DFT results

According to HISS, a neutral Co-on-Pt antisite (site 4 of 4) in CoPt4Ni3Si8 in Pm (32-atom cell) has an electronic DOS in a window of about ±0.4 eV centered on the Fermi energy of 0.180 states/eV per atom.
According to SOGGA, D03 Fe3Ga has an electronic DOS in a window of about ±0.4 eV centered on the Fermi energy of 0.980 states/eV per atom, an electron spin polarization in an energy window around E_F of -25.49 % and a maximum atom-resolved spin moment of 2.362 Bohr magnetons. As measured, Fe3Ga (Fm-3m) has an ordered moment of 2.18 μB (for Fe, 298 K, site D).
According to HISS, the neutral copper vacancy (V_Cu) (8-fold site) in LaCu6Si2 in P4/mmm (36-atom supercell) has an electronic DOS in a window of about ±0.4 eV centered on the Fermi energy of 0.281 states/eV per atom.
At the HISS level, tungsten on the molybdenum site (W_Mo) in Chevrel-phase SrMo6Se8 (1/12 substitution) (remark: doubtful: the cells may differ in a second way, such as a distortion that only some of them made, so their differences needn't come from the stated change) shows an electronic DOS in a window of about ±0.4 eV centered on the Fermi energy of 0.258 states/eV per atom.
According to HSE, the neutral palladium vacancy (V_Pd) in MnPd3 in P63/mmc (24-atom supercell) has an electronic DOS in a window of about ±0.4 eV centered on the Fermi energy of 0.436 states/eV per atom, an electron spin polarization in an energy window around E_F of -41.56 %, a total magnetic moment per cell of 30.15 Bohr magnetons and a maximum atom-resolved spin moment of 4.491 Bohr magnetons.
At the GGA-PBEsol level, the neutral nickel vacancy (Vac_Ni) (site 3 of 5) in VNi14Ge in P4/mmm (32-atom supercell) shows an electronic DOS in a window of about ±0.4 eV centered on the Fermi energy of 1.395 states/eV per atom, an electron spin polarization in an energy window around E_F of -31.53 %, a total magnetic moment per cell of 7.992 Bohr magnetons and a maximum atom-resolved spin moment of 0.639 Bohr magnetons.
According to r²SCAN, Ni substituting for Pd (site 1 of 2) in TiAl3-type Pd3In in I4/mmm (1 in 24) has an electronic DOS in a window of about ±0.4 eV centered on the Fermi energy of 0.537 states/eV per atom.
According to rev-vdW-DF2, Ta4FePt in P4/mcc has an electronic DOS in a window of about ±0.4 eV centered on the Fermi energy of 0.931 states/eV per atom.
According to GGA-PBEsol, the neutral palladium vacancy (V_Pd) (5-fold site) in Ba2CaPd3Bi4 in P-4m2 (30-atom supercell) has an electronic DOS in a window of about ±0.4 eV centered on the Fermi energy of 0.497 states/eV per atom.
According to GGA-PBEsol, a neutral gallium antisite on the palladium site (Ga_Pd) in LaPdGaN in P4/nmm (32-atom supercell) has an electronic DOS in a window of about ±0.4 eV centered on the Fermi energy of 0.333 states/eV per atom.
According to HSE, a neutral scandium antisite on the tantalum site (Sc_Ta) in ScHf2TaC4 in P2/m (32-atom supercell) has an electronic DOS in a window of about ±0.4 eV centered on the Fermi energy of 0.173 states/eV per atom.
At the r²SCAN level, V3Ni2Ir in C2/m shows an electronic DOS in a window of about ±0.4 eV centered on the Fermi energy of 0.829 states/eV per atom and a formation energy referenced to the P4/mmm phases of VIr and VNi of -34.78 meV per atom.
At the HISS level, TiNbMoCo in F-43m shows an electronic DOS in a window of about ±0.4 eV centered on the Fermi energy of 0.294 states/eV per atom.
According to MS-B86bl, neutral oxygen in an interstitial position (O_i) in Y3Pt8Cu in P1 (36-atom supercell) has an electronic DOS in a window of about ±0.4 eV centered on the Fermi energy of 0.517 states/eV per atom.
According to HSE, the neutral nitrogen self-interstitial (N_i) in Ti4SiN2 in Cmcm (42-atom supercell) has an electronic DOS in a window of about ±0.4 eV centered on the Fermi energy of 0.367 states/eV per atom.
According to MS-PBEl, Ti3NSe in Cmcm has an electronic DOS in a window of about ±0.4 eV centered on the Fermi energy of 0.589 states/eV per atom.